DFT results

O on C's site near the interface of nitrided SiO2 on the polar faces of 4H-SiC, nitrided SiO2/4H-SiC interface 1 (Si face, (0001)), 0.9 Å into the 4H-SiC by HSE06 hybrid DFT (remark: one site in one model; this method missed its lab check) -> transition level above valence band of 4H-SiC (+2/+1) 1.84 eV, transition level above valence band of 4H-SiC (+1/0) 2.03 eV